Simulation summary

Crystal	Space group	System	Method	Near-Fermi-level density of states (DOS, window half-width ≈ 0.2 eV) [states/eV per atom]
HfSiCSn	P3m1	at the lattice parameters of GeSiCSn	HISS	0.111